Simulation summary

When Nd4MnOSe6 (P63mc) is calculated with r2SCAN meta-GGA, the mean electron mass is 2.50 m_e. When Mn6ZnGeN2 (P4/mmm) is calculated with r2SCAN meta-GGA, the bulk modulus is 109 GPa. We ran r2SCAN meta-GGA on AlPtPd (Pnma, no. 62) and found that its absorption of a small sphere in water (400 to 700 nm) is 18 μm²/μm³ and its absorption of a small sphere in water (700 to 1350 nm) is 4.9 μm²/μm³. We ran r2SCAN meta-GGA on thorium digermanide (Cmcm, no. 63) and found that its resistivity times mean free path along worst axis is 56.5 ×10⁻¹⁶ Ω m². When NpCsTeSe (R3m, no. 160) is calculated with r²SCAN+rVV10, the distance to the next valence band of its spin is 0.11 eV. We ran r2SCAN meta-GGA on Al₃Cr₂ (P4₁32, no. 213) and found that its nearest neighbours (Cr–Cr) is 2.46 Å and its nearest neighbours (Cr–Al) is 2.73 Å. We ran r²SCAN+rVV10 on Mg2SnSiAs4 (I-4) and found that its bulk over shear modulus is 2.17, its longitudinal sound speed is 4.90 km/s, its transverse sound speed is 2.62 km/s, its mean sound speed is 2.92 km/s, its Debye temperature is 297 K and its minimum lattice thermal conductivity is 0.66 W/(m K). When Rh₅VTi₆ (Cmmm, no. 65) is calculated with r2SCAN meta-GGA, the states at the Fermi level per eV per atom of its element (Ti 3d) is 0.73, the states at the Fermi level per eV per atom of its element (V 3d) is 0.51 and the states at the Fermi level per eV per atom of its element (Rh 4d) is 0.52. We ran r2SCAN meta-GGA on InNa₂K₃O₄ (P2₁/c, no. 14) and found that its electrons per atom (filled shells, K 3p) is 6.0, its band centre from the valence band top (filled shells, K 3p) is -12.72 eV, its electrons per atom (filled shells, In 5s) is 0.8, its band centre from the valence band top (filled shells, In 5s) is -5.38 eV, its electrons per atom (filled shells, In 5p) is 0.9 and its band centre from the valence band top (filled shells, In 5p) is -1.61 eV. We ran r²SCAN shifted to the HSE06 gap on NaAgZr2F11 (P-1) and found that its refractive index at long wavelengths is 1.52, its electronic permittivity is 2.30, its refractive index at 589 nm is 1.54, its birefringence at long wavelengths is 0.080, its birefringence at 589 nm is 0.098 and its Abbe number is 28. We ran r2SCAN meta-GGA on SrCaInAl (F-43m) and found that its volume is 29.5 Å³/atom. We ran HSE06 hybrid DFT on CsRbWF6 (P-31c) and found that its calculated least direct gap is 2.09 eV.